DFT results

With transition-state theory on RPBE with PBEsol's prefactor, we obtain for a single Co adatom on a pseudomorphic Co overlayer one atomic layer thick on Cu(100) (remark: not checked against measurements; the added element's arrangement is assumed; the prefactor is assumed, and may be tenfold off) a rate per path of the adatom exchange mechanism with a surface-layer atom at 25 °C of 17000 s⁻¹, a rate per path of the adatom exchange mechanism with a surface-layer atom at 100 °C of 790000 s⁻¹, a rate per path of the adatom exchange mechanism with a surface-layer atom at 250 °C of 6.2e+07 s⁻¹ and a rate per path of the adatom exchange mechanism with a surface-layer atom at 400 °C of 7e+08 s⁻¹.